Calculated properties

According to HSE06 at r²SCAN's lattice, the F–F complex (Fᵢ–Fᵢ) in wurtzite GaN (Cs geometry, charge q = -1) has a minimum F-Ga bond distance at the defect site of 1.919 Å and a length of the 2nd shortest F–Ga bond at the defect center of 1.930 Å.